With DFT (PBEsol), we obtain for ruthenium on Al sites in the RuAl(110) / Ta-terminated WC-type TaN(0001) coincidence interface (single antisite per 1.51 nm², domain-matched 6:10 in surface cells, rotated 24.7°, residual strain of 1.6% and -0.5% in the TaN) (remark: the same calculation in r2SCAN missed its lab check; an idealized interface, with no sites tried inside the TaN; the conductor would break within itself first) a Rice–Wang change in the work of separation per antisite atom on the TaN fracture surface (negative if embrittling) of 2.08 eV.
Calculations on Ti replacing Si at the (101) twin boundary in C54-phase TiSi2 (one antisite atom per 0.80 nm², with a the shortest axis and c the longest) with r2SCAN meta-GGA (remark: not checked against measurements; the host has moments that may be an artifact) yield a ΔW_sep per antisite atom (Rice-Wang, negative for embrittlement), antisite atom at its as-cleaved position of -0.78 eV, a change in the work of separation per area (antisite atom left where the cleavage finds it) of -0.16 J/m² and a free-surface segregation energy from a substitutional site in bulk TiSi2 (negative if bound) (antisite atom left where the cleavage finds it) of -1.45 eV.
Calculations on Si substituting for Ti at the coincidence interface of C54 TiSi2(001) with two sheets of graphene (one antisite atom per 0.59 nm², matched at 1:4 surface cells, rotated by 0.1°, graphene strained by -2.8% and -3.4%, with a the shortest axis and c the longest) with rev-vdW-DF2 (remark: the same calculation in r2SCAN missed its lab check; an idealized interface, with no sites tried inside the graphene) yield a Rice–Wang change in the work of separation per antisite atom on the TiSi2 fracture surface (negative if embrittling) of -0.59 eV.
With DFT (PBEsol), we obtain for Si substituting for Ti at the metastable form of the coincidence interface of C54 TiSi2(001) with N-terminated TiN(111) (area per antisite 1.38 nm², commensurate at 7:19 surface cells, twist angle of 4.2°, in-plane strains of -3.1% and -3.6% in TiN, lattice axes labelled a < b < c) (remark: the same calculation in r2SCAN missed its lab check; an idealized interface, with no sites tried inside the TiN; the clean interface may be only metastable; the fracture surfaces are metastable; the conductor would break within itself first) a Rice–Wang change in the work of separation per antisite atom on the TiN fracture surface (negative if embrittling) of -4.47 eV.
With r2SCAN meta-GGA, we obtain for Mo substituting for Si at the coincidence interface of tetragonal MoSi2(110) with bcc Ta(110) (one antisite atom in 1.06 nm², cells matched 3:7 at the surfaces, in-plane twist 24.7°, Ta strains 1.4% and -3.1%) (remark: this method missed its lab check; an idealized interface, with no sites tried inside the Ta; the conductor would break within itself first) a Rice–Wang change in the work of separation per antisite atom on the MoSi2 fracture surface (negative if embrittling) of -0.97 eV and a change in the work of separation per unit area, antisite atom on the MoSi2 fracture surface of -0.15 J m-2.
With r2SCAN meta-GGA, we obtain for nickel on Al sites in the NiAl(110) / Ta-terminated WC-type TaN(0001) coincidence interface (single antisite per 1.51 nm², domain-matched 13:20 in surface cells, rotated 16.1°, residual strain of 1.5% and -0.6% in the TaN) (remark: this method missed its lab check; an idealized interface, with no sites tried inside the TaN; the host has moments that may be an artifact; the conductor would break within itself first) a Rice–Wang change in the work of separation per antisite atom on the NiAl fracture surface (negative if embrittling) of 0.92 eV and a change in the work of separation per unit area, antisite atom on the NiAl fracture surface of 0.10 J m-2.
Calculations on Si substituting for Co at the coincidence interface of B20 CoSi(001) with Ti-terminated TiN(111) (one antisite atom per 1.15 nm², matched at 6:15 surface cells, rotated by 0°, TiN strained by 1.5% and -2.4%) with r2SCAN meta-GGA (remark: this method missed its lab check; an idealized interface, with no sites tried inside the TiN; the host has moments that may be an artifact; the interface was relaxed in a higher electronic state; the conductor would break within itself first) yield a Rice–Wang change in the work of separation per antisite atom on the CoSi fracture surface (negative if embrittling) of -0.45 eV and a change in the work of separation per unit area, antisite atom on the CoSi fracture surface of -0.06 J m-2.
Calculations on Al substituting for Cu at the (211) twin boundary in θ-CuAl2 (one antisite atom per 0.74 nm²) with r2SCAN meta-GGA (remark: not checked against measurements) yield a Rice-Wang strengthening energy per antisite atom (positive = strengthening, negative = embrittling), antisite atom at its most stable site on either fracture surface of -0.24 eV, a work-of-separation change per unit area with the antisite atom at its lowest-energy site on either fracture surface of -0.05 J m-2 and an antisite segregation energy to the free surface relative to a substitutional site in bulk CuAl2, most stable site on either fracture surface (negative if bound) of -0.63 eV.